DFT results

Mn3Tl2Se4 (space group Ibam) / r2SCAN / theoretical least direct gap: 1.81 eV
Bi3Sr11N3Te2 (space group P4mm) / r2SCAN / theoretical least direct gap: 0.53 eV
potassium hexafluorobismuthate (KBiF6) (space group P-31c) / HSE06 / theoretical least direct gap: 5.56 eV
aluminum vanadate (AlVO4) (space group F-43m) / HSE06 / theoretical least direct gap: 5.17 eV
ZnInON (space group Pmn21) / HSE06 / theoretical least direct gap: 0.99 eV
Bi2Ba3TeO9 (space group P-3c1) / r2SCAN / theoretical least direct gap: 2.74 eV
ZrIBr (space group Pnma) / HSE06 / theoretical least direct gap: 0.92 eV
actinium iodide (AcI3) (space group P6_3/m) / r2SCAN / theoretical least direct gap: 3.32 eV
GaLi3Br4 (space group Pm-3m) / HSE06 / theoretical least direct gap: 1.07 eV
Sn2ZnCaSr2 (space group Pmc2_1) / HSE06 / theoretical least direct gap: 0.20 eV / energy above competing phases: 63 meV/atom
Tl3SbS4 (space group I-43m) / HSE06 / theoretical least direct gap: 2.22 eV
WAlYO6 (space group P312) / HSE06 / theoretical least direct gap: 4.77 eV